DFT results

reaction Ru(acac)3(g) + 9 H2O(g) → Ru(s) + 15 CO(g) + 39/2 H2(g), acac: acetylacetonate by RPBE//rev-vdW-DF2 (remark: this method missed its lab check, putting depositions too far uphill) => electronic contribution to the reaction energy 20.81 eV, reaction free energy at 200 °C with each gas at 1 bar 0.25 eV, reaction free energy at 300 °C with each gas at 1 bar -3.07 eV, reaction free energy at 400 °C with each gas at 1 bar -6.42 eV
reaction Ir(CH2CHCHCH2)Cp(g) + N2H4(g) → Ir(s) + 9/2 C2H2(g) + 3 H2(g) + N2(g) by r2SCAN+rVV10//rev-vdW-DF2 (remark: this method missed its lab check, putting depositions too far uphill) => electronic contribution to the reaction energy 9.38 eV, reaction free energy at 200 °C with each gas at 1 bar 3.66 eV, reaction free energy at 300 °C with each gas at 1 bar 2.69 eV, reaction free energy at 400 °C with each gas at 1 bar 1.70 eV
MoO2Cl2/HCOOH process for Mo, MoO2Cl2(g) + 3 HCOOH(g) → Mo(s) + 3 CO2(g) + 2 HCl(g) + 2 H2O(g) by optB88-vdW//rev-vdW-DF2 (remark: this method missed its lab check, putting depositions too far uphill) => electronic contribution to the reaction energy 0.74 eV, reaction free energy at 200 °C with each gas at 1 bar -1.18 eV, reaction free energy at 300 °C with each gas at 1 bar -1.54 eV, reaction free energy at 400 °C with each gas at 1 bar -1.90 eV
the reaction Rh(EtCp)(CO)2(g) + 7 O2(g) → Rh(s) + 7 CO2(g) + 2 CO(g) + 9/2 H2(g) by RPBE//rev-vdW-DF2 (remark: this method missed its lab check, putting depositions too far uphill) => electronic contribution to the reaction energy -25.56 eV, reaction free energy at 200 °C with each gas at 1 bar -29.37 eV, reaction free energy at 300 °C with each gas at 1 bar -30.01 eV, reaction free energy at 400 °C with each gas at 1 bar -30.66 eV